Calculated properties

Within transition-state theory on r2SCAN+rVV10, the reaction Hf(NMe2)4 → C8H23HfN4* + H* (by C-H scission; Hf(NMe2)4 = tetrakis(dimethylamido)hafnium) at a full inhibitor layer of benzotriazole (bound by benzotriazole → C6H5N3*; 2.0 per nm²), less one molecule per cell, on W (110), bare (1.48 nm² supercell, gas pressure 10 Pa) (remark: not checked against measurements; with estimated vibrations) is found to have a lg(r_net / s⁻¹) per site, competing pathways excluded, T = 150 °C of 4.1, a lg(r_net / s⁻¹) per site, competing pathways excluded, T = 250 °C of 4.1 and a lg(r_net / s⁻¹) per site, competing pathways excluded, T = 350 °C of 4.0. Within r2SCAN, an In atom (bonded to 5 O; 3.65 Å from the defect) at an O vacancy holding one H (charge -1; as H on metal; the missing O was bonded to 3 In; nearest metals In at 2.1 Å, In at 2.1 Å, In at 3.1 Å, In at 3.6 Å and Ga at 3.7 Å) in amorphous indium gallium zinc oxide with an atomic ratio of In:Ga:Zn = 10:1:1 (remark: such values missed their lab check, which had only other elements; a learned potential made the glass; it may ionize in a larger cell; metals trap two of the electrons, and in HSE06 such forms are almost never as stable as charge +1; includes a lasting rearrangement of the glass) is found to have an indium-115 quadrupolar coupling C_Q of -254 MHz and an asymmetry parameter η of the electric field gradient tensor of 0.88. Within PBE0-D3(BJ)/SMD//B3LYP-D4, the aqueous reaction H2SO4 + Si(OH)3(OSiF(OH)2) → SiF(OH)2(OS(O)2(OH)) + Si(OH)4 (undissociated solutes at 1 mol L⁻¹ in pure water, no explicit solvent molecules) (remark: checked against only a few measurements) is found to have a reaction free energy at 25 °C of 27.9 kJ mol⁻¹. Within PBEsol ΔSCF on r2SCAN+rVV10 geometries, a Cl atom (bonded to Si of the surface) of reacted HfCl4 (split into Cl3Hf (on Si) and Cl (on Si)) on bare Si(111), with adatoms and rest atoms (2×2) (coverage 0.65 per nm²) (remark: its lab check passed, but had no case like this; the real surface's full reconstruction is left out; other products may be lower) is found to have a Cl 2p3/2 binding energy (referenced to the vacuum level of the adsorbate-free surface, calibrated to one measured line) of 203.88 eV. Within HSE06-D3(BJ)//r2SCAN+rVV10, the reaction La* + 3 F* + 2 C2H6(g) → La vacancy + LaF(C2H5)2(g) + 2 HF(g) at a top La atom (originally bonded to 9 F) on LaF₃ surface with (0001) orientation (surface area of 1.33 nm² per cell) (remark: r2SCAN+rVV10 missed its lab check on which materials etch) is found to have a ΔE_rxn per atom removed (overall reaction) of 11.24 eV. Mo(CO)6 adsorbed on a full inhibitor layer of hexanethiol (bound by HexSH → C6H13* + S* + ½ H2; 2.6 per nm²), less one molecule per cell, on Mo (110), bare (A = 1.54 nm² per cell) was studied in r2SCAN+rVV10 (remark: not checked against measurements; the adsorbed molecule has taken so much charge that it has all but reacted), where its adsorption energy of the intact molecule, negative when bound equals -4.94 eV. a free-standing (011) slab of polar orthorhombic (Pca21) HfO₂ with 8 cation layers (polar axis [001], HF-covered surfaces (3 HF/37 Å² each)) was studied in r2SCAN+rVV10 (remark: not checked against measurements), where its mean bond length of F bound to 1 cation (at the polarization's positive face) equals 2.00 Å, its mean Bader charge of F bound to 1 cation (at the polarization's positive face) equals -0.75 e, its ⟨M–F⟩ bond length of 2-coordinated F at the positive polar (P⁺) termination equals 2.14 angstrom, its mean net Bader charge of F coordinated to 2 metal atoms at the positive polar face equals -0.78 e, its ⟨M–O⟩ bond length of 3-coordinated O at the positive polar (P⁺) termination equals 2.07 angstrom and its mean net Bader charge of O coordinated to 3 metal atoms at the positive polar face equals -1.29 e. the L12 Al3Sc(111) / 4 atomic planes of hcp Ti(0001) / L12 Al3Sc(111) junction (bottom layer first, surface-cell ratio 1:4:1, strain ≤ 1%, close-packed directions parallel, both leads aligned) was studied in r2SCAN (remark: an idealized interface), where its interlayer spacing (between the Ti and the upper Al3Sc) equals 2.37 Å, its minimum interatomic distance d_min(Ti–Al) between Ti and the upper Al₃Sc slab equals 2.79 angstrom and its minimum interatomic distance d_min(Ti–Sc) between Ti and the upper Al₃Sc slab equals 3.02 angstrom. Within harmonic transition-state theory on RPBE//rev-vdW-DF2, TiF₂(ads) → TiF(ads) + F(ads) on C54-TiSi₂(131) (Si/Ti termination, a < b < c) (remark: the saddle has no imaginary mode on a rigid slab; the surface itself rearranges) is found to have a log10 of the forward rate constant in s⁻¹ at 200 °C of -0.1, a log10 of the forward rate constant in s⁻¹ at 300 °C of 2.1, a log10 of the forward rate constant in s⁻¹ at 400 °C of 3.7 and a common logarithm of the rate constant of the back reaction in s⁻¹ per site, at 300 °C and unit coverages of 9.1. Within rev-vdW-DF2, the dissociation of Al(N(CH₃)₂)2I* into Al(N(CH₃)₂)2* and I* on Al-terminated θ-CuAl₂(001) is found to have a transition-state Al–I bond length for the bond being broken of 3.21 angstrom, a TS imaginary mode frequency with a frozen slab (absolute value) of 18 cm-1 and a ZPE(TS) − ZPE(reactant state) of -0.02 eV. Within r2SCAN + spin-orbit coupling, CuBi (Pmma) (r2SCAN structure, axes b < a < c) (remark: without dispersion, so weakly bound layers or chains may lie too far apart) is found to have an average Fermi velocity of 8.16 ×10⁵ m/s. Within transition-state theory on r2SCAN+rVV10 (no better than guessing on published processes), the initial uptake of tetrakis(dimethylamido)hafnium after the inhibitor acetylacetone (enol) (100 Pa; a full layer wherever it stays) on bare W(110) versus β-Si3N4(0001) with 6.0 OH and 6.0 NH per nm² (precursor at 10 Pa) (remark: this method missed its lab check on sticking probabilities; first steps on ideal surfaces, not a film's selectivity; the slab has a lower form; this approach missed its lab check on selectivity; uptake on W(110) may be too high) is found to have a log10 of the uptake rate on W(110) over that on hydroxylated Si₃N₄ at 150 °C of -21.4, a log10 of the uptake rate on W(110) over that on hydroxylated Si₃N₄ at 250 °C of -19.3 and a log10 of the uptake rate on W(110) over that on hydroxylated Si₃N₄ at 350 °C of -17.8. The reaction Al-O + H2O → Al-OH + H-O of one molecule with one Al-O bond in Zr₂Al₂O₇ with an amorphous structure (one bond selected for low product energy, r = 1.79 Å, CN(attacked Al) = 4 O, CN(leaving O) = 2 Al + 1 Zr, angles to the bond at the leaving atom 112° and 135°) was studied in r2SCAN+rVV10 (remark: this method missed its lab check on reaction energies; a learned potential made the glass; other bonds change too; the search is unsure in glasses with a metal; the molecule falls apart with no barrier; the attacked bond doesn't fully break), where its reaction energy relative to the gas-phase molecule and the pristine glass (negative = exothermic) equals -0.86 eV. Within r2SCAN+rVV10, Mg,O-codoped wurtzite GaN with 2.08% of the cation sites occupied by Mg and 2.08% of the anion sites by O (no applied stress, one quasirandom Ga₄₇MgN₄₇O supercell, single-domain homogeneous reversal by way of the h-BN-type structure) (remark: this method missed its lab check; real films switch at far lower fields) is found to have an intrinsic switching field from the maximum slope of the energy path, forward of 40.2 MV/cm and an intrinsic coercive field from the maximum slope of the switching path, backward of 40.1 MV/cm. A C atom (in C3NiO3; bonded to O and Ni; one of 2 alike) of reacted Ni(CO)4 (split into C3NiO3 (on Ni and Si) and CO (on Ni)) on clean NiSi(010) (Pnma setting, b the shortest axis) (coverage 0.89 × 10¹⁴ cm⁻²) was studied in PBEsol ΔSCF on r2SCAN+rVV10 geometries (remark: not checked against measurements; the thin slab distorts; the surface is metastable, as it has a lower form; other products may be lower), where its binding-energy shift ΔEb of the C 1s photoemission peak after adding the work function of the surface without adsorbates, taking C attached to O and Ni in gas-phase Ni(CO)₄ as zero equals -3.01 eV. Within r2SCAN, a Zr atom (bonded to 5 O at 1.94 to 2.32 Å; 3.4 Å into the amorphous ZrO2 from the electrode's outer plane) in a stack of amorphous ZrO₂ sandwiched between TiN(001) electrodes with 5.2 additional O atoms/nm² (remark: one small model of the interface) is found to have a ground-state net Bader charge on the zirconium atom of 2.64 e and an electron gain on the core-hole atom in bands within about 1 eV of the Fermi level of 0.44.